First-principles data

Q: What does LAK on r2SCAN geometries give for the 3C polytype of SiC (F-43m) with nitrogen substituting for 3.12% of the carbon at a dopant density of 1.5×10²¹ cm⁻³ (periodic array of neutral dopants, at the undoped r2SCAN lattice, no spin-orbit coupling) (remark: not checked against measurements)?
A: The Fermi level position above the conduction band edge of the undoped host in the rigid-band approximation (RBA) at the same electron count is 0.627 eV and the D(EF) for rigid bands of the pure host at matched electron density is 4e+21 per eV per cm³.

Task: estimate the harmonic transition-state theory on RPBE//rev-vdW-DF2 result for the reaction Mo((CH3)3CN)2(N(CH3)2)2* → Mo(CH3C(CH2)(CH3)N)((CH3)3CN)(N(CH3)2)2* + H* on Mo(110) precovered with 14.3 Zn per nm² (1.75 nm² cell) (remark: may be too fast, as any rise to the separated fragments isn't counted; the reactant is unbound in this method, so this means little).
Answer: decadic logarithm of the forward rate coefficient in s⁻¹ at 200 °C -8.9, decadic logarithm of the forward rate coefficient in s⁻¹ at 300 °C -5.2 and decadic logarithm of the forward rate coefficient in s⁻¹ at 400 °C -2.5

Q: What does optB88-vdW//rev-vdW-DF2 give for W(110) with adsorbed CH₃CH₂CHC (remark: the same calculation in rev-vdW-DF2 missed its lab check)?
A: The formation energy referenced to gas-phase CH₄ and H₂ is 2.13 eV.

Q: What does r2SCAN give for the complex formed by substitutional nitrogen and hydrogen in an interstitial position (N(Si)–Hᵢ) in silicon (charge 0, C3v symmetry, atom: the defect's N, with 3 Si and 1 H as neighbours)?
A: The highest local vibrational mode (LVM) frequency with only this atom allowed to move is 612 cm-1, the ν̃_E (intermediate-stiffness axis, all other atoms fixed) is 603 cm-1 and the Einstein wavenumber along the softest principal axis (all other atoms fixed) is 354 cm-1.

Task: estimate the r2SCAN+rVV10 result for wurtzite AlN with 8.33% Mg and 4.17% V on the cation sublattice (stress-free, one quasi-random Al42Mg4V2N48 cell).
Answer: average Born dynamical charge of Al transverse to the c axis 2.58 e, mean Z*zz of Al (z ∥ c) 2.73 e, average Born dynamical charge of Mg transverse to the c axis 1.86 e, mean Z*zz of Mg (z ∥ c) 1.99 e, average Born dynamical charge of V transverse to the c axis 2.99 e and mean Z*zz of V (z ∥ c) 3.55 e

Task: estimate the transition-state theory on CCSD(T)//PBE0-D3(BJ) result for the gas-phase reaction Ga(tBu)3 + H2O → Ga(tBu)2(OH) + isobutane (remark: not checked against measurements; the barrier from the reactants' complex may be much higher).
Answer: lg(k′/s⁻¹) at 200 °C and 100 Pa coreactant partial pressure, pseudo-first-order -2.9, lg(k′/s⁻¹) at 300 °C and 100 Pa coreactant partial pressure, pseudo-first-order -2.0 and lg(k′/s⁻¹) at 400 °C and 100 Pa coreactant partial pressure, pseudo-first-order -1.3

Task: estimate the scalar-relativistic ωB97M-V result for an isolated neutral Y–Ir atom pair (lowest electronic state found, classical scattering by the repulsive part of the potential, by centre-of-mass energy) (remark: not checked against measurements).
Answer: cross section for momentum transfer at an energy of 100 eV 4.82 Å², cross section for momentum transfer at an energy of 300 eV 3.26 Å², cross section for momentum transfer at an energy of 1000 eV 1.93 Å² and cross section for momentum transfer at an energy of 3000 eV 1.07 Å²

Q: What does ωB97M-V//ωB97X-D3(BJ) give for the gas-phase dissociation SiMe2I⁻ → SiMeI⁻ + CH3 (remark: not checked against measurements)?
A: The 0 K dissociation energy is 3.12 eV.